According to HSE06 on r2SCAN geometries, an In atom (bonded to 5 O; to 6 O without the defect; 2.17 Å from the defect) at an O vacancy (charge 0; the missing O was bonded to 4 In; nearest metals In at 1.8 Å, In at 2.2 Å, In at 2.9 Å, In at 3.0 Å and In at 3.1 Å) in amorphous In2O3 (remark: such values missed their lab check, which had only other elements; a learned potential made the glass; it may ionize in a larger cell; includes a lasting rearrangement of the glass; the sign means little, as η is near 1) has a quadrupole coupling C_Q of ¹¹⁵In of -271 MHz.
According to r²SCAN, Li_Ti in Ti5Si3 (space group #193) (the lowest of the inequivalent sites, rich limits set by the pure elements or spontaneous vacancies, ignoring other compounds) (remark: not checked against measurements) has a solution energy (Ti-rich, Li from bulk Li) of 1.54 eV and a solution energy (Si-rich, Li from bulk Li) of 0.23 eV.
At the ωB97X-D3(BJ) level, gaseous Si(CH2tBu)Cl3 (name: trichloro(neopentyl)silane) shows a Hirshfeld charge on the Si atom of 0.36 e, a Hirshfeld charge on the neopentyl ligand of -0.03 e and a Hirshfeld charge on each Cl atom of -0.12 e.
According to r²SCAN, H interstitial in amorphous In-Zn-O (In:Zn = 1:2) (charge -1, as a hydroxyl whose O is bonded to Zn at 1.98 Å, Zn at 2.07 Å, Zn at 2.08 Å, with the next O 1.62 Å from H) (remark: a learned potential made the glass; this method's wavenumbers just missed their lab check) has a harmonic O-H stretch wavenumber of 2902 cm-1, a O-H bond length of 1.003 Å and a Bader charge of H of 0.60 e.
At the r2SCAN-D4//PBE0-D3(BJ) level, the gas-phase reaction PMe2(SiH3) → PMe2 + SiH3 shows a bond dissociation enthalpy at 298 K of 264.3 kJ/mol.
According to LAK on r2SCAN geometries, an O atom (bonded to 2 In and 2 Zn; 3.45 Å from the defect) at interstitial H (charge +1; as a hydroxyl; nearest metals In at 2.3 Å, In at 2.5 Å, In at 2.6 Å, Ga at 2.6 Å and In at 3.2 Å) in amorphous phase of In-Ga-Zn-O with 5:1:3 cation stoichiometry (remark: such values missed their lab check; a learned potential made the glass) has a quadrupole coupling C_Q of ¹⁷O of -1.88 MHz.
At the r²SCAN level, a Zn atom (bonded to 5 O; 3.27 Å from the defect) at interstitial H (charge -1; as H on metal; nearest metals Ga at 1.6 Å, In at 2.5 Å, Zn at 3.3 Å, Zn at 3.3 Å and In at 3.3 Å) in amorphous phase of In-Ga-Zn-O with 2:2:1 cation stoichiometry (remark: not checked against measurements; a learned potential made the glass; usually not the lowest form at this charge; without the cell's charged background, about 0.2 eV higher per unit of positive charge; with the core hole its sign may differ) shows an initial-state Zn 1s binding-energy shift (relative to its element's mean in the defect-free film) of -0.37 eV and an initial-state Zn 1s binding-energy shift (relative to the same atom without the defect) of 0.01 eV.
According to rev-vdW-DF2, cyclo-CCHCHCHCH_ads at the Rh(211) surface has a net Bader charge on the adsorbate of -0.36 e, a work function change on adsorption (one adsorbate per 1.07 nm²) of -0.55 eV and a highest harmonic wavenumber of the adsorbate of 3061 cm-1.
According to r2SCAN molecular dynamics, one impact of a neutral 35 eV Ar atom on bare m-HfO2(-111) surface (incident along the normal, on a line that passes 0.80 Å from O 1.2 Å below the top and 1.59 Å from Hf 1.2 Å below the top, slab at 0 K, depths below the host's highest atom, negative above it) (remark: one trajectory, not a mean) has a gain in potential energy (at 337.8 fs) of 13.16 eV.
At the r2SCAN+rVV10 level, a single Ru adatom on monolayer h-BN shows a distance to the nearest B atom (at its lowest site) of 2.29 Å, a height above the clean surface's outermost atom (at its lowest site) of 1.78 Å, a Bader charge (at its lowest site) of 0.23 e and a magnitude of its Hirshfeld spin moment (at its lowest site) of 1.86 μB.
At the r2SCAN-D4//ωB97X-D3(BJ) level, dissociative ionization of gaseous RuCl3(NH2) into RuCl2(NH2) + Cl⁺ + 2 e⁻ by electron impact (remark: not checked against measurements) shows a thermochemical threshold energy at 0 K of 15.92 eV.
At the optB88-vdW//rev-vdW-DF2 level, the surface reaction BH2Br_ads → BH2_ads + Br_ads on single-crystal Mo(110) (remark: not checked against measurements) shows a reaction energy (each species adsorbed separately) of -1.03 eV.
According to ωB97M-V//PBE0-D3(BJ), the gas-phase reaction Si(NEtMe)4 → SiH(NEtMe)3 + MeN=CHMe (remark: not checked against measurements) has an activation enthalpy at 298 K (one step) of 319.8 kJ/mol, a Gibbs energy of activation at 298 K and 1 bar (one step) of 323 kJ/mol, a Gibbs energy of activation at 500 K and 1 bar (one step) of 324 kJ/mol and a Gibbs energy of activation at 700 K and 1 bar (one step) of 325 kJ/mol.
According to scalar-relativistic ωB97M-V, an isolated pair of neutral Cr and Sb atoms (lowest electronic state found, relative to the separate atoms) (remark: not checked against measurements) has an interaction energy (0.3 Å apart) of 7860.8 eV, an interaction energy (0.35 Å apart) of 5302.8 eV, an interaction energy (0.4 Å apart) of 3717.3 eV, an interaction energy (0.45 Å apart) of 2694.9 eV, an interaction energy (0.5 Å apart) of 1983.9 eV and an interaction energy (0.6 Å apart) of 1074.6 eV.
According to r²SCAN, a Ga atom (neighbours O at 1.80, 1.82, 1.83 and 1.94 Å; nearest metal Ga at 3.13 Å; 2.49 Å from the defect) at interstitial H (charge +1; as a hydroxyl; nearest metals Ga at 2.5 Å, Zn at 2.5 Å, In at 3.0 Å, Ga at 3.4 Å and In at 3.4 Å) in amorphous In-Ga-Zn oxide (In:Ga:Zn = 1:4:1) (remark: not checked against measurements; a learned potential made the glass; without the cell's charged background, about 0.2 eV higher per unit of positive charge; with the core hole its sign may differ) has an initial-state Ga 1s binding-energy shift (relative to its element's mean in the defect-free film) of -0.16 eV and an initial-state Ga 1s binding-energy shift (relative to the same atom without the defect) of 0.36 eV.
At the r2SCAN+rVV10//PBE0-D3(BJ) level, the gas-phase reaction CH3NNH → CH3NN + H (remark: not checked against measurements) shows a reaction enthalpy at 298 K of 256.1 kJ/mol.
At the r2SCAN+rVV10//rev-vdW-DF2 level, the sublimation Zn2(C10H24N3O)2(Et)2(s) → Zn2(C10H24N3O)2(Et)2(g) (C10H24N3O has SMILES CN(C)CC([O-])(CN(C)C)CN(C)C) (molecular crystal, space group P-1, 1 formula unit per primitive cell) (remark: the same calculation in rev-vdW-DF2 missed its lab check on differences between like compounds) shows a static sublimation energy (no vibrations) of 186.4 kJ/mol and a sublimation enthalpy at 298 K of 183.4 kJ/mol.
According to LAK + Boltzmann transport, CsCl-type IrAl(110) under a thin melt-quenched SiO2 layer deposited with about 4 extra O atoms per nm² (layer of 41 atoms per nm², mean of 2 samples, 101 Å² surface cell) (remark: the same calculation in r2SCAN missed its lab check on pure metals; a learned potential made the layer; a wider cell would probably scatter more) has a diffuseness 1 - p of electron scattering (share of drift momentum lost, 0 if specular) of 0.483, an added resistivity times thickness per surface of a thick film (averaged over current directions) of 23.58 μΩ cm nm, an added resistivity times thickness per surface of a thick film (current along [001]) of 15.75 μΩ cm nm and an added resistivity times thickness per surface of a thick film (current along [1-10]) of 31.67 μΩ cm nm.
At the harmonic transition-state theory on r2SCAN+rVV10//rev-vdW-DF2 level, Ta(NH)Br* + HBr* formation from Ta(HBr)(NH)Br* on the (10-11) plane of ε-TaN with a terminating N layer (remark: the same calculation in rev-vdW-DF2 missed its lab check on barriers; the saddle is mainly another motion than the bond's breaking; further bonds break past the saddle) shows a log10 of the forward rate constant in s⁻¹ (200 °C) of 7.0, a log10 of the forward rate constant in s⁻¹ (300 °C) of 7.9, a log10 of the forward rate constant in s⁻¹ (400 °C) of 8.6 and a log10 of the backward rate constant in s⁻¹ (300 °C, per site at unit coverages) of 4.3.
At the PBEsol ΔSCF on r2SCAN+rVV10 geometries level, a C atom (in C2H5O; bonded to 2 H, O and C) of reacted Si(OEt)4 (split into C6H15O3Si (on Ir and O) and C2H5O (on Ir)) on (111) surface of iridium with 25% of its fcc hollows occupied by oxygen in a 2×2 superstructure (coverage 0.98 per nm²) (remark: not checked against measurements; other products may be lower) shows a core-level C 1s binding-energy shift (relative to C bonded to 2 H, O and C in gaseous Si(OEt)4, after adding the adsorbate-free surface's work function) of -1.47 eV.
At the r2SCAN + Boltzmann transport with a constant mean free path level, NiCo2S4 (space group #227) (r2SCAN structure) (remark: this method missed its lab check) shows an apparent carrier density from the size of the mean Hall coefficient at 295 K of 1.42 ×10²² cm⁻³ and a Hall mobility at 295 K per nm of mean free path of 1.98 cm²/(V s).
According to DLPNO-CCSD(T)/CBS//B3LYP-D4 plus ωB97M-V/SMD solvation, the aqueous reaction HF + Si(OH)3(OGa(OH)2(H2O)) → SiF(OH)3 + Ga(OH)3(H2O) (undissociated molecules at 1 mol/L in pure water, no explicit solvent) (remark: checked against only a few measurements; the continuum hydrates HF too weakly) has a Gibbs energy of reaction at 25 °C of -24.7 kJ/mol.
According to harmonic transition-state theory on optB88-vdW//rev-vdW-DF2, the reaction Ru(Cp)* + H* → Ru* + CpH* on Ru(0001) (remark: the same calculation in rev-vdW-DF2 missed its lab check on barriers; the saddle is only one stage's, and another may be higher; DFT didn't follow the whole path) has a log10 of the forward rate constant in s⁻¹ (200 °C, per site at unit coverages) of -6.7, a log10 of the forward rate constant in s⁻¹ (300 °C, per site at unit coverages) of -3.6, a log10 of the forward rate constant in s⁻¹ (400 °C, per site at unit coverages) of -1.4 and a log10 of the backward rate constant in s⁻¹ (300 °C, per site at unit coverages) of 4.3.
At the LDA level, the tetragonal polymorph of Hf0.5Zr0.5O2 (P42/nmc) with titanium replacing 6.25% of the host cations (clamped to the polar phase's (111) plane at -2% biaxial strain, in its own lowest orientation, one quasi-random Hf15Zr15Ti2O64 cell) (remark: the same calculation in r2SCAN+rVV10 missed its lab check; the tetragonal cell is distorted, and is tetragonal only on average) shows a mean static permittivity (at fixed strain) of 27.1, a static permittivity normal to the film (at fixed strain, with its fourfold axis at about 55° to the film's normal) of 26.4, a lowest principal static permittivity (at fixed strain) of 18.9, a middle principal static permittivity (at fixed strain) of 27.8 and a highest principal static permittivity (at fixed strain) of 34.5.
At the scalar-relativistic r2SCAN level, a neutral Mg atom interacting with a neutral V atom in vacuum (lowest electronic state found, relative to the separate atoms) (remark: not checked against measurements) shows an interaction energy (0.15 Å apart) of 9673.7 eV, an interaction energy (0.2 Å apart) of 5524.6 eV, an interaction energy (0.25 Å apart) of 3471.8 eV, an interaction energy (0.3 Å apart) of 2360.1 eV, an interaction energy (0.35 Å apart) of 1657.3 eV and an interaction energy (0.4 Å apart) of 1154.3 eV.
At the r2SCAN-D4//ωB97M-V level, the gas-phase reaction VBr4 + NH3 → VBr3(NH2) + HBr (remark: not checked against measurements; the barrier from the reactants' complex may be much higher) shows an activation enthalpy at 298 K (one step, from separated reactants) of 49.8 kJ/mol.
At the HSE level, Sb on N's site in β-Si3N4 (space group P63/m) (charge -3, spin 1/2, on the N site with 3 Si at a mean 1.74 Å, about C1 symmetry, nucleus: N with 3 Si at 1.75 to 1.82 Å, 2.75 Å from the atom with the most spin) (remark: this charge is never the stable one) shows a principal ¹⁴N hyperfine value (smallest in size) of 20.7 MHz, a principal ¹⁴N hyperfine value (middle in size) of 20.7 MHz, a principal ¹⁴N hyperfine value (largest in size) of 33.1 MHz and a core-polarization part of the isotropic ¹⁴N hyperfine coupling of -3.84 MHz.
At the optB88-vdW//rev-vdW-DF2 level, MoP4 (space group C2/c) (remark: not checked against measurements) shows a formation energy (from solid Mo and black phosphorus) of -0.34 eV per atom.
According to RPBE, the interface of fcc Cu(111) with overlying hcp Ru(0001) (listed from the bottom up, matched at 16:13 surface cells, strained by up to 1.9%, each crystal's close-packed rows turned from the last one's by 14°) (remark: the same calculation in r2SCAN missed its lab check; an idealized interface) has a work of adhesion (between the lower Cu and the upper Ru) of 2.65 J/m².
At the r²SCAN level, N_i in InGaZnO4 (space group #10) (Ga and Zn ordered in rows, charge 0, C1 but nearly Cs symmetry, atom: the defect's N, with 1 O, 1 Ga and 1 In as neighbours) shows a single-atom (Einstein) wavenumber (stiffest axis, with all other atoms held) of 875 cm-1, a single-atom (Einstein) wavenumber (middle axis, with all other atoms held) of 706 cm-1 and a single-atom (Einstein) wavenumber (softest axis, with all other atoms held) of 275 cm-1.
According to HSE, vacant O site in amorphous In–Ga–Zn oxide (In:Ga:Zn = 2:3:1) (mean over 3 sites with 2 Ga + 1 Zn around the O site, Fermi level at the conduction band minimum, against ½O2) (remark: a learned potential made the glass; not checked against measurements; some of its traps are shallow in r2SCAN, and may ionise in a larger cell) has a formation energy (charge 0) of 3.73 eV.
At the B2GP-PLYP-D3(BJ)//ωB97X-D3(BJ) level, gaseous CH2NHMe (name: methylaminomethyl radical) (remark: not checked against measurements; more diffuse functions might bind the anion more; the ion is at best metastable) shows an anion vertical detachment energy of 0.01 eV.